Calculated properties

polar orthorhombic (Pca21) HfO2 with Gd on 6.25% of the cation sites, Sc on 6.25% of the cation sites and compensating vacancies on 3.12% of the O sites (stress-free, one quasi-random Hf28Gd2Sc2O62 cell) was studied in PBEsol (remark: not checked against measurements), where its lattice constant a equals 5.234 Å, its lattice constant b equals 5.035 Å and its lattice constant c equals 5.087 Å.
The reaction Al* + 3 F* + 3 SiBr4(g) → Al vacancy + AlBr3(g) + 3 SiFBr3(g) at a top Al atom (originally bonded to 4 F and 2 O) on amorphous AlOF (in a rebuilt form of the surface, 1.39 nm² cell) was studied in ωB97M-V//r2SCAN+rVV10 (remark: r2SCAN+rVV10 missed its lab check on which materials etch; one site of one small amorphous model), where its overall reaction energy per atom removed equals 4.45 eV.
the polar Pca2₁ phase of ZrO2 with 6.25 cat.% Ge ((111) thin film, in-plane biaxial strain +2%, one Zr30Ge2O64 quasirandom supercell, homogeneous ferroelectric switching with the path passing through the tetragonal polymorph) was studied in r2SCAN+rVV10 (remark: the polar phase is strongly distorted; the tetragonal structure is distorted), where its volume per cation site (at the transition state) equals 34.58 Å³ and its calculated band gap (at the transition state) equals 4.37 eV.
An O atom (neighbours Zn at 1.88 Å (which has 2 O), Zn at 1.90 Å (4 O), In at 2.14 Å (5 O); 3.37 Å from the defect) at an O vacancy holding one H (charge 0; as H on metal; the missing O was bonded to 2 In, 1 Ga and 1 Zn; nearest metals Zn at 1.6 Å, In at 2.1 Å, In at 2.7 Å, Ga at 3.2 Å and Zn at 3.5 Å) in reduced-density amorphous InGaZnO4 (ρ = 5.53 g cm⁻³) was studied in r²SCAN (remark: a learned potential made the glass; this form is never the stable one in HSE06), where its net s spin on the atom (in its PAW sphere) equals 0.004 electrons and its net p spin on the atom (in its PAW sphere) equals 0.051 electrons.
Within PBEsol, the H atom at the Cu/Ta2N coincidence interface with Cu(111) parallel to Ta-terminated trigonal Ta2N(0001) (one solute per 0.72 nm² of interface, lattice-matched at 13:9 surface cells with a 13.9° twist, mismatch strain of -1.2% and -1.2% taken up by Ta2N) (remark: the same calculation in r2SCAN missed its lab check; an idealized interface, with no sites tried inside the Ta2N; the conductor would break within itself first) is found to have a Rice-Wang change in the work of separation per solute atom (negative if embrittling) (solute on the Cu fracture surface) of -0.23 eV.
Within PBEsol, the (9 9 -2)-oriented surface of W (Im-3m) (vicinal to (110), no surface reconstruction) (remark: not checked against measurements) is found to have a work function of 4.69 eV.
Within r2SCAN on r2SCAN+rVV10 geometries, a C atom (in C3H9Si; bonded to 3 H and Si; one of 3 alike) of the adsorbed product of the step O-H* + SiMe3(NMe2) → O-SiMe3* + HNMe2 on (0001) face of SiC (4H polytype) bearing one OH per uppermost Si atom (adsorbate coverage of 1.02 per nm²) (remark: an idealized termination; the product may have lower forms) is found to have a Bader charge of C (ground state) of -0.72 e, a Bader charge of C (with the core hole, counting its charge) of -1.39 e, an adsorbate's gain of Bader electrons with the core hole (which overstates the charge transfer) of 0.09 and a range of the initial-state C 1s shifts over the like atoms (highest less lowest) of 0.30 eV.
a single Ir adatom on fcc Co(111) was studied in r2SCAN+rVV10 (remark: this method missed its lab check on metal adatoms), where its adsorption energy from the free atom (negative if bound) equals -6.048 eV.
CH3CO adsorbed on CO-precovered Ir(111) with 7.8 CO per nm² (surface cell area 1.03 nm²) was studied in rev-vdW-DF2 (remark: this method missed its lab check on clean surfaces; the layer rearranges into a higher form than its reference, and a lower one may exist), where its formation energy (against CH4(g), H2O(g) and H2(g)) equals 1.73 eV and its change in adsorption energy from the clean surface (positive if weaker) equals 0.44 eV.
The reaction Si-N + H2S → Si-SH + H-N of one molecule with one Si-N bond in amorphous-phase Si3N4 (one representative bond, d(Si–N) = 1.74 Å, forming ∠Si–N–Si = 109° and 130°, attacked Si bound to 4 N, leaving N to 3 Si) was studied in PBE0-D3(BJ) on r2SCAN+rVV10 geometries (remark: the same calculation in r2SCAN+rVV10 missed its lab check on reaction energies; a learned potential made the glass; other bonds change too; the attacked bond doesn't fully break), where its reaction energy (from the free gas and the empty glass, negative if favourable) equals 2.13 eV.
Within transition-state theory with Eckart tunneling on ωB97M-V//ωB97X-D3(BJ), the gas-phase silylation Ir(EtCp)(chd) + SiH4 → Ir(SiH3)(chd) + EtCpH (EtCpH: 1-ethylcyclopentadiene, chd: 1,3-cyclohexadiene) (remark: not checked against measurements; in ωB97M-V at 300 °C it's limited by the products' separation, so only an upper bound; part of the path wasn't followed, so the barrier may be higher) is found to have a log10 of the rate constant in cm³ molecule⁻¹ s⁻¹ (100 °C, high-pressure limit) of -36.6, a log10 of the rate constant in cm³ molecule⁻¹ s⁻¹ (200 °C, high-pressure limit) of -30.2, a log10 of the rate constant in cm³ molecule⁻¹ s⁻¹ (300 °C, high-pressure limit) of -26.0 and a log10 of the rate constant in cm³ molecule⁻¹ s⁻¹ (400 °C, high-pressure limit) of -23.1.
A pair made of hydrogen in an interstitial position and carbon replacing boron in BN (F-43m) (lowest-energy structure taken separately for each charge) was studied in r²SCAN (remark: not checked against measurements), where its transition level above valence band (+1/0) equals 2.10 eV, its pressure coefficient of the transition level's height above the valence band (+1/0) equals 4 meV/GPa and its pressure coefficient of the transition level's depth below the conduction band (+1/0) equals 0 meV/GPa.
Manganese in an interstitial position in diamond cubic Si (Fd-3m) (charge +2, spin 5/2, about Td symmetry, nucleus: Si with 4 Si at 2.35 to 2.36 Å, 4.54 Å from the atom with the most spin, mean of 12 alike) was studied in r2SCAN on HSE06 geometries, where its net spin on the atom (in its Voronoi cell) equals 0.007 electrons.
gaseous CoCp(C2H4) (name: (cyclopentadienyl)(ethylene)cobalt) was studied in ωB97M-V//ωB97X-D3(BJ), where its ground-state spin multiplicity equals 3.
Within PBEsol on r2SCAN geometries, silver diffusion via vacancies in Ti2CN (I4_1/amd) (ordered compound, not a random alloy, X_Ti–V_Ti pair (X = migrating atom)) (remark: the same calculation in r2SCAN missed its lab check) is found to have an activation energy of diffusion at a fixed vacancy concentration of 3.58 eV.
A pair made of nitrogen replacing oxygen and aluminum replacing indium in bixbyite In2O3 (Ia-3) (lowest-energy structure taken separately for each charge) was studied in HSE06 (remark: the supercell may bias an open shell's anisotropy; not checked against measurements), where its change in formation energy at a hydrostatic volume change of -1.5% (charge 0) equals -155 meV, its change in formation energy at a hydrostatic volume change of +1.5% (charge 0) equals 145 meV, its change in formation energy at -2% biaxial strain in the (001) plane in the most favourable orientation (charge 0) equals -277 meV, its change in formation energy at +2% biaxial strain in the (001) plane in the most favourable orientation (charge 0) equals 144 meV, its change in formation energy at -1% strain under uniaxial stress along [110] in the most favourable orientation (charge 0) equals -54 meV and its change in formation energy at +1% strain under uniaxial stress along [110] in the most favourable orientation (charge 0) equals 20 meV.
Within r2SCAN ΔSCF on r2SCAN+rVV10 geometries, a C atom (bonded to 3 H and C; one of 3 alike) of intact adsorbed AlEt3 on TiN(111), with a full layer of O in the places of the next N, and H on one O in three (coverage 1.08 per nm²) (remark: not checked against measurements; an idealized termination) is found to have an initial-state part of the C 1s shift (relative to C bonded to 3 H and C in gaseous AlEt3, after adding the adsorbate-free surface's work function) of -0.97 eV.
the reaction Al(CH3)2BrCl* → Al(CH3)BrCl* + CH3* on Al-terminated γ-TiAl(110) was studied in optB88-vdW//rev-vdW-DF2 (remark: this method puts whole depositions too far uphill), where its reaction energy (each species adsorbed separately) equals -0.12 eV.
Within LC-ωPBE-D3(BJ)/SMD//B3LYP-D4, the aqueous cleavage of the Si-O bond of Si(CH2NH2)(OH)2-OSiH3 (a cluster model of a low-k film or a silane's monolayer) by water (helped by H3PO4) (3 additional explicit water molecules, 1 M etchant, associative mechanism) (remark: this method missed its lab check) is found to have a Gibbs energy of the product complex relative to the separated reactants (25 °C) of -32.2 kJ/mol.
Within B2GP-PLYP-D3(BJ)//ωB97X-D3(BJ), the unimolecular decomposition of MoBr2(g) to MoBr(g) and Br(g) (remark: not checked against measurements) is found to have a bond dissociation energy at 0 K of 3.36 eV.
Within scalar-relativistic ωB97M-V, an isolated neutral Se–Lu atom pair (lowest state found, E(AB) − E(A) − E(B)) (remark: not checked against measurements) is found to have an interaction energy (1.4 Å apart) of 33.07 eV, an interaction energy (1.5 Å apart) of 20.92 eV, an interaction energy (1.6 Å apart) of 12.53 eV, an interaction energy (1.8 Å apart) of 2.546 eV, an interaction energy (2 Å apart) of -2.131 eV and an interaction energy (2.2 Å apart) of -4.001 eV.
Within r2SCAN ΔSCF, an Al atom (bonded to 5 O at 1.80 to 2.06 Å and 1 N at 1.99 Å; 2.1 Å into the amorphous Al2O3 from the electrode's outer plane) in a stack of amorphous Al2O3 sandwiched between TaN(001) electrodes with 4.8 additional O atoms/nm² (remark: atoms' shifts narrowly missed their lab check; one small model of the interface; the stack has a lower, rebuilt form; the shift's zero is unsure by a few tenths of an eV; the frozen core made Al's shifts 12% off in test molecules) is found to have a core-level Al 2p binding-energy shift (relative to the mean line 3 to 5.5 Å from the metal in the amorphous Al2O3) of -0.35 eV.
electron ionization of gaseous FeF(CO) with neutral loss of FeF to leave CO⁺ and 2 free electrons was studied in r2SCAN-D4//ωB97X-D3(BJ) (remark: not checked against measurements; a ground state's spin is unsure), where its thermochemical threshold energy at 0 K equals 15.69 eV.
Within rev-vdW-DF2//r2SCAN+rVV10, the reaction Zn* + 2 F* + 2 Htfac(g) → Zn vacancy + Zn(tfac)2(g) + 2 HF(g) (tfac = trifluoroacetylacetonate) at a top Zn atom (originally bonded to 4 F and 1 O) on F-terminated wurtzite ZnO(10-10) with 11.9 F/nm² (1.34 nm² surface cell) (remark: r2SCAN+rVV10 missed its lab check on which materials etch; the surface is metastable, as it has a lower form) is found to have an overall reaction energy per atom removed of 1.37 eV.